{"formula": "interface of β-(AlxGa1−x)2O3 (x = 0.625) with β-Al1.25In0.25Ga0.5O3 grown on β-Al1.25Ga0.75O3(001)", "xc": "a dielectric-dependent hybrid with spin–orbit coupling", "remark": "this method failed a lab check: barrier for holes", "hole barrier from the first layer into the second [eV]": -0.055}
{"formula": "ZrW2(111)/rhombohedral MoS2(0001)", "xc": "r²SCAN+rVV10", "shortest distance across [Å]": 2.46, "interface dipole [eV]": -1.56}
{"formula": "F-43m ZnTe(110) on F-43m InAs(110), fit 2", "xc": "r²SCAN+rVV10 with dielectric-dependent hybrid r²SCAN band edges", "remark": "this method missed its lab check", "valence offset (film less substrate) [eV]": -0.30, "conduction offset (film less substrate) [eV]": 1.71}
{"formula": "amorphous SiO2/largely crystalline HfO2 with an oxide layer of 75% Sr and 25% Eu", "xc": "r²SCAN with HSE06's opening", "remark": "a learned potential made the glass; 4f levels left out", "calculated slab gap [eV]": 4.856}
{"formula": "interface of Si1−xGex (x = 0.5625) with Si1−xGex (x = 0.96875) grown on Si(001)", "xc": "HSE06 with spin–orbit coupling", "electron barrier from the first layer into the second [eV]": 0.178, "hole barrier from the first layer into the second [eV]": -0.429, "calculated first layer's gap [eV]": 0.733, "calculated second layer's gap [eV]": 0.483}
{"formula": "BaSnO3(110)/CuBSe2(110)", "xc": "r²SCAN+rVV10", "work of separation [J/m²]": 1.31, "shortest distance across [Å]": 1.31, "interface dipole [eV]": -0.40}
{"formula": "Y5Sn3 on InAs(001)", "xc": "r²SCAN", "interface energy [J/m²]": -1.07}
{"formula": "LuB2/GaN(0001) Schottky contact", "xc": "r²SCAN with HSE06 band edges", "remark": "this method failed its lab check", "electron barrier [eV]": 0.19, "hole barrier [eV]": 2.96}